PBEsol gives LiAgCl2 [P4/mmm] a calculated energy gap of 1.17 eV.